An O atom (bonded to 3 In and 1 Zn at 2.00 to 2.28 Å) in amorphous InGaZnO_x (In/Ga/Zn molar ratio 3/1/1) (quenched structure 5, no defects) was studied in HSE06 on r²SCAN geometries (remark: such values missed their lab check; a learned potential made the glass), where its quadrupole coupling C_Q of ¹⁷O equals -1.60 MHz.